1. orthorhombic (Pca2_1) Hf0.5Zr0.5O2(001) ferroelectric capacitor with Mo(110) electrodes at zero bias, 8 cation planes thick, ordered alloy, bcc Mo strained to fit the film, abrupt single-domain model, polarization counted from cubic fluorite, polarized from bottom to top, with one O vacancy in the outermost layer at the bottom interface, one per 79 Å², neutral cell: r²SCAN+rVV10 (remark: not checked against measurements) vacancy–Zr NN distance in the optimized structure 2.28 Å, vacancy–O NN distance in the optimized structure 2.46 Å, vacancy–Mo NN distance in the optimized structure 1.94 Å, vacancy–Hf NN distance in the optimized structure 2.19 Å
2. Pca2_1 Hf0.5Zr0.5O2(001) ferroelectric capacitor with RhAl(110) top and bottom electrodes in short circuit, 8 cation planes thick, ordered alloy, CsCl-type RhAl strained to fit the film, abrupt single-domain model, polarization counted from cubic fluorite, polarized from bottom to top, with one O vacancy in the outermost layer at the top interface, one per 79 Å², neutral cell: r²SCAN+rVV10 (remark: not checked against measurements) vacancy–Zr NN distance in the optimized structure 2.02 Å, vacancy–Rh NN distance in the optimized structure 2.10 Å, vacancy–O NN distance in the optimized structure 2.11 Å, vacancy–Hf NN distance in the optimized structure 1.85 Å, vacancy–Al NN distance in the optimized structure 2.82 Å